## D0a Cu<sub>3</sub>Al, axes a < c < b
DFT (r2SCAN) results
a-axis lattice constant: 4.187 Å
unit-cell parameter b: 5.139 Å
length of lattice vector c: 4.477 Å

## clean 2×1-reconstructed Si(001) surface, band of the Ge-Si stretch of SiH bonded to two Cl and Ge (mixed with the skeletal bend at SiH bonded to two Cl and Ge; one mode per cell) at the reacting site after the step SiH2Cl2(g) → SiHCl2* + H* (at neighbouring atoms of two dimers in one row (bare Ge and bare Ge)), 2.4 nm² cell
rev-vdW-DF2 results
remark: the product may have lower forms
harmonic frequency: 339 1/cm

## Ti/Cu(111) interface with fcc Cu and a thin melt-quenched Ti layer, layer of 26 atoms per nm², mean of 2 samples, 89 Å² surface cell
DFT (r2SCAN) results
remark: not checked against measurements; a learned potential made the layer; so thin a layer can crystallize, which makes the result depend on the cell; a lower electronic state was found but not used
fraction of reflected electrons with conserved in-plane wavevector: 0.50
fraction of electrons undergoing interband reflection: 0.00

## reaction Mo((CH3)3CN)(N(CH3)2)* → Mo((CH3)3CN)* + N(CH3)2* on Mo(111)
harmonic transition-state theory on rev-vdW-DF2 results
remark: this method missed its lab check on barriers
log10 of the forward rate coefficient in s⁻¹ at 200 °C: 5.0
log10 of the forward rate coefficient in s⁻¹ at 300 °C: 6.4
log10 of the forward rate coefficient in s⁻¹ at 400 °C: 7.4
300 °C reverse rate constant per site at unit coverages, log10(k/s⁻¹): 9.5

## wurtzite AlN with Mg on 12.5% of the cation sites and Hf on 12.5% of the cation sites, with the dopants filling whole columns along c, stress-free, Al36Mg6Hf6N48 cell
DFT (r2SCAN) results
remark: the same calculation in r2SCAN+rVV10 missed its lab check
ε<sub>xx</sub>^∞ (x ⊥ c): 4.56
high-frequency relative permittivity ε<sub>∞</sub> along c: 4.78

## bare TiN(100) surface, C atom (bonded to 3 H and In; one of 3 alike) of intact adsorbed InMe3, coverage 0.86 per nm²
r²SCAN ΔSCF on r²SCAN+rVV10 geometries results
remark: not checked against measurements; the hole is probably overscreened in this small cell
work-function-corrected C 1s BE shift (adsorbate-free surface Φ added) relative to C coordinated to 3 H and one In in trimethylindium (TMI) vapor: -2.08 eV
final-state (screening) part of the C 1s shift (relative to C bonded to 3 H and In in gaseous InMe3, after adding the adsorbate-free surface's work function): -1.99 eV

## ordered Hf<sub>0.5</sub>Zr<sub>0.5</sub>O<sub>2</sub> in Cmmm, orthorhombic, Mg<sub>Zr</sub>
DD-RSH-CAM results
ε(2+/+) − E<sub>v</sub>: 1.16 eV
E<sub>c</sub> − ε(2+/+): 5.29 eV
ε(−/2−) − E<sub>v</sub>: 1.74 eV
E<sub>c</sub> − ε(−/2−): 4.72 eV

## H substituting for O in a TiN(001)/monoclinic HfO<sub>2</sub>(010)/TiN(001) stack carrying 7.5 extra O atoms per nm², 2.0 Å from the electrode's outer plane at interface 1, at a site bonded to 1 Hf + 1 Ti, 9.4×10¹³ per cm²
DFT-PBEsol results
remark: one site in one model; the defect moves or rebonds away from this site; includes a wider rearrangement of the stack; another form of the defect shifts it differently; only its sign was checked against measurements
electron Schottky barrier shift (positive if the effective work function rises): -0.07 eV

## isolated Ni⁰–Nb⁰ atom pair, lowest electronic state found, the interaction energy over the bare nuclei's repulsion
scalar-relativistic r²SCAN results
remark: not checked against measurements
Coulomb screening factor for atoms 1.2 Å apart: 0.00267
Coulomb screening factor for atoms 1.3 Å apart: 0.00166
Coulomb screening factor for atoms 1.4 Å apart: 0.000973
Coulomb screening factor for atoms 1.5 Å apart: 0.000520
Coulomb screening factor for atoms 1.6 Å apart: 0.000215
Coulomb screening factor for atoms 1.8 Å apart: -0.000128

## SiF<sub>2</sub>* → SiF* + F* on the Si-terminated CoSi<sub>2</sub>(111) surface
harmonic transition-state theory on RPBE//rev-vdW-DF2 results
log10 of the forward rate coefficient in s⁻¹ at 200 °C: 1.3
log10 of the forward rate coefficient in s⁻¹ at 300 °C: 3.3
log10 of the forward rate coefficient in s⁻¹ at 400 °C: 4.7
300 °C reverse rate constant per site at unit coverages, log10(k/s⁻¹): 4.6
log10 of the probability of reaction per surface impingement from the gas at 300 °C: -0.5

## ferroelectric Pca2_1 Hf<sub>0.5</sub>Zr<sub>0.5</sub>O<sub>2</sub>(111) film sandwiched between N-terminated MoN(0001) electrodes under short-circuit conditions, 6 cation planes thick, ordered alloy, NiAs-type MoN strained to fit the film, abrupt single-domain model, polarization counted from cubic fluorite, at the interface that the polarization points away from
r²SCAN+rVV10 results
remark: not checked against measurements; the electrode is strained by up to 5.4%; an electrode reconstructed
distance between the film's outermost cation plane and the first electrode plane: 2.48 Å
rumpling of the electrode's first atomic plane: 0.15 Å
electrode Bader charge (half nearest the interface): -1.84 e/nm²
mean QTAIM charge of the outermost O atoms in the film: -1.05 e
max. height of film O above the film's terminating cation layer: 1.17 Å

## formation of IrH<sub>2</sub>(OH)(CO)<sub>3</sub> from IrH(CO)<sub>3</sub> and H<sub>2</sub>O by gas-phase oxidative addition
r²SCAN-D4//ωB97X-D3(BJ) results
remark: the same calculation in ωB97M-V missed its lab check on activation energies
enthalpy barrier at 298 K with respect to the free reactants on the singlet potential energy surface: 116.2 kJ/mol

## GaAs(110), with one OH on each top Ga and one H on each top As, etch step *Ga + *AsH2 + HCl(g) → *Ga-Cl + AsH3(g) (HCl turning AsH2 into AsH3; once the site has reacted with 1 HCl), 1.35 nm² cell
HSE06-D3(BJ)//r²SCAN+rVV10 results
remark: not checked against measurements; other bonds change too; the surface is metastable, as it has a lower form
pre-reaction adsorption energy, negative for a bound state: -0.54 eV
energy of reaction at the most favorable site found, from isolated reactants to desorbed products: -0.16 eV

## Si grain-boundary diffusion in fcc Cu along the Σ5 (210)[001] symmetric tilt boundary
RPBE results
remark: the same calculation in r2SCAN missed its lab check
migration energy of the substitutional silicon–copper vacancy complex along [001]: 0.58 eV
migration energy of the substitutional silicon–copper vacancy complex along [1-20]: 0.64 eV
barrier to silicon migration by an interstitial or interstitialcy mechanism along [001]: 0.60 eV
barrier to silicon migration by an interstitial or interstitialcy mechanism along [1-20]: 1.04 eV

## CH<sub>3</sub>C(CH<sub>2</sub>)N* → CH<sub>3</sub>C(CH)N* + H* on the Al-terminated Al<sub>3</sub>Ta(110) surface
rev-vdW-DF2 results
remark: this method missed its lab check
E<sub>TS</sub> − E<sub>IS</sub>, with the adsorbed reactant as initial state: 1.36 eV

## H adatom on Rh(111) precovered with 7.9 CO per nm², 1.01 nm² cell
RPBE//rev-vdW-DF2 results
remark: the same calculation in rev-vdW-DF2 missed its lab check on clean surfaces
formation energy referenced to gas-phase H<sub>2</sub>: -0.18 eV
E<sub>ads</sub> − E<sub>ads</sub>(clean surface), positive if weaker: 0.19 eV